First-principles data

When sodium hexafluorohafnate(IV) (Na₂HfF₆) (P3̄1m) is calculated with PET-MAD-S 1.6 (machine-learned potential), the lowest optical-branch frequency at the BZ center (negative for an imaginary mode) is 72.21 1/cm. When CuCdInS₃ (Cm) is calculated with SevenNet-l3i5 (machine-learned potential), the lowest optical-branch frequency at the BZ center (negative for an imaginary mode) is 53.54 1/cm. When In2SbTe (P4/mmm) is calculated with PET-OMAD-S (machine-learned potential), the lowest optical-branch frequency at the BZ center (negative for an imaginary mode) is 15.40 1/cm. When B₆P₂AsSb₃ (P3m1) (-1.6% (101̄0) biaxial strain) is calculated with GGA-PBEsol, the lowest optical-branch frequency at the BZ center (negative for an imaginary mode) is 62.67 1/cm. We ran GGA-PBEsol on BaMoAsO₆ (P312) (remark: doubtful) and found that its lowest optical-branch frequency at the BZ center (negative for an imaginary mode) is 85.57 1/cm. We ran GGA-PBEsol on Y2In (P63/mmc) (-1.2% uniaxial strain along [1-100]) and found that its lowest optical-branch frequency at the BZ center (negative for an imaginary mode) is 63.63 1/cm. When HfZr2O6 (Cm) is calculated with r2SCAN+D3(BJ), the lowest optical-branch frequency at the BZ center (negative for an imaginary mode) is 100.7 1/cm, the average high-frequency dielectric constant is 4.229 and the orientationally averaged refractive index in the long-wavelength limit is 2.056. When Pb₃ZnSn₂Te₆ (Amm2) is calculated with GGA-PBEsol, the lowest optical-branch frequency at the BZ center (negative for an imaginary mode) is -87.44 1/cm. When Au₂In (Fd3̄m) is calculated with r2SCAN meta-GGA, the lowest optical-branch frequency at the BZ center (negative for an imaginary mode) is -57.79 1/cm. When Al4RhNi (I422) is calculated with HSE06 hybrid DFT, the lowest optical-branch frequency at the BZ center (negative for an imaginary mode) is 128.1 1/cm. When LaAsS₂ (Cm) is calculated with PET-MAD-S 1.6+D3(BJ) (machine-learned potential), the lowest optical-branch frequency at the BZ center (negative for an imaginary mode) is 50.19 1/cm. When Cu₂ZnIn₂Se₅ (Cm) (lattice parameters set to Cu₂CdIn₂Se₅ values) is calculated with r2SCAN meta-GGA, the lowest optical-branch frequency at the BZ center (negative for an imaginary mode) is 44.06 1/cm. When Pb4GeSe3Te2 (R3m) (on the lattice of Pb4SnSe3Te2) is calculated with GGA-PBEsol, the lowest optical-branch frequency at the BZ center (negative for an imaginary mode) is -67.26 1/cm. We ran MACE-MPA-0 (machine-learned potential) on HfTiOS (P3̄m1) and found that its lowest optical-branch frequency at the BZ center (negative for an imaginary mode) is 61.43 1/cm. When TaMoVCrC₂ (P4mm) (+2% strain applied along the [110] axis) is calculated with GGA-PBEsol, the lowest optical-branch frequency at the BZ center (negative for an imaginary mode) is 140.0 1/cm. When hexagonal cadmium(II) telluride (sheared by +3% between the [112̄0] and [11̄00] axes) is calculated with GGA-PBEsol, the lowest optical-branch frequency at the BZ center (negative for an imaginary mode) is 26.19 1/cm. When CsKPdGe2 (P-6m2) is calculated with PET-OMAD-S (machine-learned potential), the lowest optical-branch frequency at the BZ center (negative for an imaginary mode) is 17.87 1/cm. When Au2PdZn (P4/mmm) is calculated with MACE-MPA-0 (machine-learned potential), the lowest optical-branch frequency at the BZ center (negative for an imaginary mode) is 67.59 1/cm. We ran DFT-LDA on RbKZn₂Sb₂ (P3̄m1) and found that its lowest optical-branch frequency at the BZ center (negative for an imaginary mode) is 39.56 1/cm. When LuPt (Cmcm) is calculated with SG4, the lowest optical-branch frequency at the BZ center (negative for an imaginary mode) is 80.01 1/cm. When Mg₂HgCd₂S₅ (I4̄m2) (external pressure of 1.5 GPa) is calculated with r2SCAN meta-GGA, the lowest optical-branch frequency at the BZ center (negative for an imaginary mode) is 22.67 1/cm, the average high-frequency dielectric constant is 5.200 and the orientationally averaged refractive index in the long-wavelength limit is 2.280. When ZrP2 (P6/mmm) is calculated with HISS, the lowest optical-branch frequency at the BZ center (negative for an imaginary mode) is 91.50 1/cm. We ran r2SCAN meta-GGA on Rh2O3(II)-type gallium sesquioxide (+1% strain applied along the [001] axis) and found that its lowest optical-branch frequency at the BZ center (negative for an imaginary mode) is 138.6 1/cm. We ran rVV10 on α-krypton(II) fluoride (external pressure of 4 GPa) and found that its lowest optical-branch frequency at the BZ center (negative for an imaginary mode) is 190.2 1/cm. When dizinc stannate (Zn₂SnO₄) (I4̄2d) is calculated with GGA-PBEsol, the lowest optical-branch frequency at the BZ center (negative for an imaginary mode) is -39.65 1/cm. We ran PET-OMat-S (machine-learned potential) on YAlN₂ (P3m1) and found that its lowest optical-branch frequency at the BZ center (negative for an imaginary mode) is 170.8 1/cm, its directionally averaged lattice thermal conductivity κL at 300 K is 14.72 W m⁻¹ K⁻¹, its lattice thermal conductivity perpendicular to the c axis at 300 K is 15.67 W m⁻¹ K⁻¹, its κL along the c axis at 300 K is 12.81 W m⁻¹ K⁻¹ and its lattice thermal conductivity (κxx + κyy + κzz)/3 at 300 K with one isotope per element is 14.72 W m⁻¹ K⁻¹. When VW₇ (P4/mmm) is calculated with PET-OMAD-S (machine-learned potential), the lowest optical-branch frequency at the BZ center (negative for an imaginary mode) is 125.7 1/cm. We ran GGA-PBEsol on HfTeH₂ (R3m) and found that its lowest optical-branch frequency at the BZ center (negative for an imaginary mode) is 139.1 1/cm. We ran GGA-PBEsol on Cu₂CdTiS₂Te₂ (Fmm2) (external pressure of 2 GPa) and found that its lowest optical-branch frequency at the BZ center (negative for an imaginary mode) is 30.11 1/cm. We ran HSE06 hybrid DFT on LaPdNiZn (R3m) and found that its lowest optical-branch frequency at the BZ center (negative for an imaginary mode) is 77.76 1/cm. When Ti6HfAl (P-6m2) (-0.5% biaxial strain in the (0001) plane) is calculated with GGA-PBEsol, the lowest optical-branch frequency at the BZ center (negative for an imaginary mode) is 81.53 1/cm. We ran PET-OMat-S (machine-learned potential) on Y₄Ti₄Ga₃Ge (I4mm) (lattice parameters set to Y₄Ti₄Si₃Ge values) and found that its lowest optical-branch frequency at the BZ center (negative for an imaginary mode) is 91.43 1/cm.